Computed values

orthorhombic Mo1 Nb1 Zr1 in Imma | GGA-PBEsol | N(E) within ~0.4 eV of E_F 1.038 states/eV per atom
monoclinic Ag2 Al7 Y3 in C2/m | HSE | N(E) within ~0.4 eV of E_F 0.291 states/eV per atom
tetragonal La2 Mo1 O5 in I4/m | GGA-PBEsol (remark: doubtful: the moment doesn't fit the electron count, so bands are partly filled on this k-mesh) | N(E) within ~0.4 eV of E_F 0.221 states/eV per atom | spin polarization ratio near the Fermi energy 12.39 % | largest local spin magnetic moment μ_spin 0.324 μ_B
In4Ga3Sb7 in R3, S substituting for Sb (site 2 of 3), 1 in 14 | BEEF-vdW (remark: doubtful: it includes the strain energy of another functional's geometry) | ΔE_sub -0.53 eV